Task: estimate the B3LYP-D4/C-PCM result for the first saddle point along the reaction coordinate for W–O cleavage by HF2⁻ in water (WO3 modeled as a WO2(OH)-OWO2OH cluster) (2 further explicit waters, etchant at 1 mol/L, a path on which the metal first binds the new group; at this point: W-F forms).
Answer: tungsten–oxygen separation along the bond to the leaving group 1.845 angstrom, imaginary-mode frequency νi (magnitude) 86 cm⁻¹, tungsten–fluorine separation along the forming bond 2.890 angstrom and attack angle relative to the bond to the leaving group 78 deg

Task: estimate the B3LYP-D4/C-PCM result for the second transition state for W–O bond cleavage in WO2(OH)-OWO2OH (WO3 cluster model) by HF in aqueous solution (4 further explicit waters, etchant at 1 mol/L, a path on which the metal first binds the new group; at this point: W-O breaks).
Answer: tungsten–oxygen separation along the bond to the leaving group 3.251 angstrom and imaginary-mode frequency νi (magnitude) 55 cm⁻¹